La2Pd2Sn (P4/mbm) was studied in DFT (r2SCAN), where its electronic DOS in a window of about ±0.2 eV centered on the Fermi energy equals 0.599 states/eV per atom.

Within DD-RSH-CAM, a Mg_Ge center (site 1 of 2) in GeS2 (Fdd2) (1 in 12) is found to have a computed energy gap between occupied and unoccupied states of 2.149 eV, a total spin moment ms of the cell of 2 μ_B and a max. atomic spin moment ms of 0.362 μ_B.

A thin film exposing the (110) face of ordered Ta1.5Nb0.5Mn (about 9 Å thick ({110} on the underlying cubic axes), with Ti for the outermost Mn) was studied in hybrid DFT (HSE06), where its electronic DOS in a window of about ±0.2 eV centered on the Fermi energy equals 0.795 states/eV per atom.

Within WC, a V_As^{0} center (site 1 of 5) in ordered Ga0.4Al0.6As (Cm) (30-atom cell) (remark: doubtful) is found to have a total spin moment ms of the cell of 0.001 μ_B and a max. atomic spin moment ms of 0.000 μ_B.

Within hybrid DFT (HSE06), a MgMnSi(100) slab (P4/nmm) (5.7 Å film) is found to have a computed band-gap energy of 0.00 eV.

Within DFT-PBEsol, the (101) surface of Hf5Fe4Pd (P4/mmm) (6.0 Å film) is found to have a surface energy per unit area of 2.71 J/m^2.

Al5GaSe6 (Cm) was studied in PET-OMat-S+D3(BJ) (machine-learned potential), where its Voigt–Reuss–Hill shear modulus equals 16.75 GPa, its Young's modulus E in the Hill approximation equals 41.98 GPa, its Γ-point frequency of the computational cell's topmost phonon branch equals 445.1 cm⁻¹, its enthalpy of mixing ΔH_mix from the R-3m end members GaSe and AlSe equals -4.972 meV atom⁻¹ and its Poisson's ratio (Voigt–Reuss–Hill average) equals 0.253.

A V_Y^{0} center in YZn6Ga2 (P4/mmm) (36-atom cell) was studied in HISS (remark: doubtful), where its electronic DOS in a window of about ±0.4 eV centered on the Fermi energy equals 0.207 states/eV per atom.

Within hybrid DFT (HSE06), Sc3Cu2 (P4/mmm) is found to have a computed band-gap energy of 0.00 eV.

a Ti4AlSb(110) slab (C2/m) (13.6 Å film) was studied in r2SCAN+SOC, where its surface energy per unit area equals 2.07 J/m^2.

A N_C center (site 4 of 5) in GeC (P3m1) (1 in 15) was studied in DFT-PBEsol, where its substitution energy E_sub equals 0.19 eV.

Within HISS+SOC, a BaTlAs(11-20) slab (P3m1) (11.5 Å film) is found to have a computed smallest direct gap of 1.224 eV.

Within hybrid DFT (HSE06), a V5RhPt4(110) slab (P4/mmm) (5.7 Å film) is found to have an electronic DOS in a window of about ±0.2 eV centered on the Fermi energy of 0.783 states/eV per atom.

An As_Nb center in fergusonite LaNbO4 (C2/c) (1 in 4) was studied in DFT (r2SCAN) (remark: doubtful: two programs disagree under PBEsol), where its substitution energy E_sub equals 5.02 eV.

Within DFT (r2SCAN), an O_i^{0} center in Mg3Pd (P63cm) (24-atom cell, Mg-rich) is found to have a formation energy of -3.94 eV.

A neutral Rh vacancy (11-fold site) in Rh3Al4 (R-3m) (28-atom cell) was studied in DFT-PBEsol, where its electronic DOS in a window of about ±0.4 eV centered on the Fermi energy equals 0.381 states/eV per atom.